- thermal ALD process for RuAl with RuCl₄ as the first precursor and Al(CH₃)₃ as the second reactant on Al-terminated RuAl(100), doses: 10 Pa for 2 s then 100 Pa for 10 s, with 5 s purges: a mean-field microkinetic model on rev-vdW-DF2 (worse than guessing on published processes) (remark: this model missed its lab check; growth from the precursor alone may be false; saturation is unsure, as dense layers rebuild the surface; unlimited, CVD-like growth from an endless supply of gas, off the film's composition, with solid C favoured; the co-reactant alone keeps depositing its own metal; the outcome rests on a by-product's vapour pressure, which is very unsure) net Al growth per cycle (400 °C) 12 atoms/nm², net Ru growth per cycle (400 °C) 4.5 atoms/nm²
- thermal ALD cycle Ta(CH$_3$)$_3$Cl$_2$ → purge → Al(CH$_3$)$_3$ → purge → H$_2$ → purge for Al$_3$Ta on the Al-terminated (110) surface of Al$_3$Ta, doses: 10 Pa for 2 s then 100 Pa for 10 s then 100 Pa for 10 s, with 5 s purges: a mean-field microkinetic model on rev-vdW-DF2 (worse than guessing on published processes) (remark: this model missed its lab check; growth from the precursor alone may be false; the model has no sink for the precursor's carbon, so any that stays limits growth; saturation is unsure, as dense layers rebuild the surface; growth, off the film's composition, with solid C favoured; the co-reactant alone keeps depositing its own metal; the precursor alone deposits more if its residues can form a compound) net Al growth per cycle (400 °C) 2.8 atoms/nm², net Ta growth per cycle (400 °C) 0.29 atoms/nm²
- thermal ALD of TiAl on Al-terminated γ-TiAl(110) from TiBr4, then AlH3(N(CH3)3), doses: 10 Pa for 2 s then 100 Pa for 10 s, with 5 s purges: a mean-field microkinetic model on r2SCAN+rVV10//rev-vdW-DF2 (worse than guessing on published processes) (remark: this model missed its lab check; some by-products' volatility is assumed; the slab's lower magnetic state isn't used; no growth of TiAl, with solid TiH2 favoured; that may be false, as this functional puts deposition too far uphill) net Al growth per cycle (100 °C) 0.00 atoms/nm², net Ti growth per cycle (100 °C) 0.00 atoms/nm²
- thermal ALD of Al$_3$Ti on Al-terminated Al$_3$Ti(110) using TiBr$_4$ followed by Al(N(CH$_3$)$_2$)3 and then H$_2$, doses: 10 Pa for 2 s then 100 Pa for 10 s then 100 Pa for 10 s, with 5 s purges: a mean-field microkinetic model on r2SCAN+rVV10//rev-vdW-DF2 (worse than guessing on published processes) (remark: this model missed its lab check; saturation is unsure, as dense layers rebuild the surface; etching; that may be false, as this functional puts deposition too far uphill; the amount may depend on the film's assumed reach) net Al growth per cycle (400 °C) -11 atoms/nm², net Ti growth per cycle (400 °C) -3.8 atoms/nm²
- RhAl-on-RhAl(110) thermal ALD (Al/Rh-terminated starting surface, RhH(PF$_3$)$_4$ pulse then Al(C$_2$H$_5$)$_3$ pulse), doses: 10 Pa for 2 s then 100 Pa for 10 s, with 5 s purges: a mean-field microkinetic model on rev-vdW-DF2 (worse than guessing on published processes) (remark: this model missed its lab check; growth from the precursor alone may be false; saturation is unsure, as dense layers rebuild the surface; no growth of RhAl, with solid C favoured; that may be false, as this functional puts deposition too far uphill; not yet steady) net Al growth per cycle (200 °C) 0.066 atoms/nm², net Rh growth per cycle (200 °C) 0.00 atoms/nm², net Al growth per cycle (300 °C) 0.031 atoms/nm², net Rh growth per cycle (300 °C) 0.00 atoms/nm²
- thermal ALD of CuAl2 on Al-terminated θ-CuAl2(001) from [Cu(iPr-amd)]2, then Al(CH3)3, then H2, doses: 10 Pa for 2 s then 100 Pa for 10 s then 100 Pa for 10 s, with 5 s purges, iPr-amd: N,N'-diisopropylacetamidinate: a mean-field microkinetic model on RPBE//rev-vdW-DF2 (worse than guessing on published processes) (remark: this model missed its lab check; the precursor already loosens a ligand as it lands; the model has no sink for the precursor's carbon, so any that stays limits growth; saturation is unsure, as dense layers rebuild the surface; no growth of CuAl2, with solid C favoured; that may be false, as this functional puts deposition too far uphill) net Al growth per cycle (200 °C) 0.00 atoms/nm², net Cu growth per cycle (200 °C) 0.00 atoms/nm²
- thermal ALD of NiAl on Al/Ni-terminated NiAl(110) from Ni(PF3)4, then AlH(CH3)2, doses: 10 Pa for 2 s then 100 Pa for 10 s, with 5 s purges: a mean-field microkinetic model on optB88-vdW//rev-vdW-DF2 (worse than guessing on published processes) (remark: this model missed its lab check; saturation is unsure, as dense layers rebuild the surface; no growth of NiAl, with solid C favoured; that may be false, as this functional puts deposition too far uphill) net Al growth per cycle (100 °C) 0.00 atoms/nm², net Ni growth per cycle (100 °C) 0.00 atoms/nm²
- two-step thermal ALD of IrAl by exposure of Al/Ir-terminated IrAl(110) to the [Ir(acac)3] precursor and then the Al(C$_2$H$_5$)$_3$ co-reactant, doses: 10 Pa for 2 s then 100 Pa for 10 s, with 5 s purges, acac: acetylacetonate: a mean-field microkinetic model on rev-vdW-DF2 (worse than guessing on published processes) (remark: this model missed its lab check; the model has no sink for the precursor's carbon, so any that stays limits growth; no growth of IrAl, with solid Al2O3 favoured; that may be false, as this functional puts deposition too far uphill; not yet steady) net Al growth per cycle (300 °C) 0.0074 atoms/nm², net Ir growth per cycle (300 °C) 0.00 atoms/nm², net Al growth per cycle (400 °C) 0.031 atoms/nm², net Ir growth per cycle (400 °C) 0.00 atoms/nm²
- CoAl growth by thermal ALD on mixed Al/Co-terminated CoAl(110) with the pulse sequence Co(iPrDAD)2–Al(CH$_3$)$_2$Cl–H$_2$, doses: 10 Pa for 2 s then 100 Pa for 10 s then 100 Pa for 10 s, with 5 s purges, iPr-dad: 1,4-diisopropyl-1,4-diazabutadiene: a mean-field microkinetic model on optB88-vdW//rev-vdW-DF2 (worse than guessing on published processes) (remark: this model missed its lab check; the model has no sink for the precursor's carbon, so any that stays limits growth; self-limited growth, with solid AlN favoured) net Al growth per cycle (300 °C) 0.58 atoms/nm², net Co growth per cycle (300 °C) 0.58 atoms/nm²
- thermal ALD of Al3Sc on Al/Sc-terminated Al3Sc(111) from Sc(Me-amd)Cp2, then AlH3(N(CH3)3), doses: 10 Pa for 2 s then 100 Pa for 10 s, with 5 s purges, Me-amd: N,N'-dimethylacetamidinate: a mean-field microkinetic model on RPBE//rev-vdW-DF2 (worse than guessing on published processes) (remark: this model missed its lab check; the model has no sink for the precursor's carbon, so any that stays limits growth; saturation is unsure, as dense layers rebuild the surface; the cycles deposit an excess of the co-reactant's metal; the co-reactant alone keeps depositing its own metal) net Al growth per cycle (100 °C) 19000 atoms/nm², net Sc growth per cycle (100 °C) 0.00 atoms/nm², net Al growth per cycle (200 °C) 1.1e+06 atoms/nm², net Sc growth per cycle (200 °C) 0.00 atoms/nm², net Al growth per cycle (300 °C) 7.8e+06 atoms/nm², net Sc growth per cycle (300 °C) 0.00 atoms/nm²